Simulation summary

When the (010) surface of GeSiC (space group Cm) (8.3 Å film) is calculated with hybrid DFT (HSE06) (remark: doubtful: it includes the strain energy of another functional's geometry), the surface energy is 1.37 J/m2.

We ran r²SCAN+rVV10 on the (111) cubic Rb2RuI6 surface (space group Fm-3m) (6.4 Å film) (remark: doubtful: it includes the strain energy of another functional's geometry) and found that its surface energy is 0.14 J/m2.

When a 2D slab of orthorhombic InPbClI2 (space group Cmcm) (3 layers) is calculated with DFT (LDA) (remark: doubtful), the hole mass (harmonic mean over directions) is 0.848 m_e.

We ran hybrid DFT (HSE06) on the neutral S vacancy (site 2 of 4) in monoclinic Hg2Zn5S4Se3 (space group Cm) (42-atom cell, from the pure elements) (remark: doubtful: it includes the strain energy of another functional's geometry) and found that its formation energy is 3.86 eV.

We ran r²SCAN+D3(BJ) on a neutral Nb-on-vanadium antisite defect in tetragonal Ta4Nb3V (space group P4/mmm) (32-atom cell) and found that its density of states within about 0.4 eV of the Fermi level is 1.335 states/eV per atom.

We ran DFT (LDA) on S substituting for As in KLi2As (space group R-3m) (1 in 16) and found that its calculated widest gap near the Fermi level is 0.291 eV and its calculated gap between filled and empty levels is 0.000 eV.

We ran DFT (r2SCAN) on a neutral Hf vacancy in HfZr2O (space group Pnna) (32-atom cell, from the pure elements) and found that its formation energy is 2.96 eV.

We ran DFT (LDA) on Hf substituting for Zr in ZrTiVN3 (space group P3m1) (1 in 4) (remark: doubtful: it includes the strain energy of another functional's geometry) and found that its substitution energy is -0.11 eV.